hexagonal perovskite barium nickel trioxide / LDA / computed largest gap near EF 1.000 eV / computed energy gap between occupied and unoccupied states 1.000 eV